Calculations on orthorhombic Pb7PtTi16O40 [Amm2] with r²SCANh yield a volume of 13.9 Å³ per atom.
With r2SCAN meta-GGA, we obtain for rhombohedral Sr3TeO6 [R-3] an electron self-trapping energy of 0.57 eV, a depth of the self-trapped electron's level of 2.01 eV and a self-trapping energy of an electron on a metal or metalloid of 0.57 eV.
Calculations on tetragonal CaRh5P3 [P4/nmm] with r2SCAN meta-GGA yield a formation energy of -0.91 eV per atom.
With r2SCAN meta-GGA, we obtain for a (010) slab of monoclinic Lu2Hf2O7 [Cm] a surface energy of 1.50 J/m².